Calculated properties

Task: estimate the G0W0@ωB97X-D3(BJ)//ωB97X-D3(BJ) result for gaseous TiF2(NMe2)2 (name: bis(dimethylamido)difluorotitanium) (remark: not checked against measurements).
Answer: binding energy of occupied level 19, counted from the highest, with levels of like energy grouped 27.6 eV and binding energy of occupied level 20, counted from the highest, with levels of like energy grouped 34.6 eV

Task: estimate the r2SCAN+rVV10 result for the reaction Si-O + NH3 → Si-NH2 + H-O of one molecule with one Si-O bond in CaMgSi₂O₆ (amorphous) (transition state, 1.68 Å bond chosen as representative, attacked SiO_4 site, leaving O bound to 2 Si and 1 Ca at 89° and 124° to the reacting bond) (remark: a learned potential made the glass; other bonds change too; the highest of 2 saddles).
Answer: Bader charge on the attacked Si atom 3.15 e, Bader charge of the leaving oxygen -1.60 e, Bader charge of the nitrogen from the molecule -1.53 e and q_Bader(transferred H) 0.49 e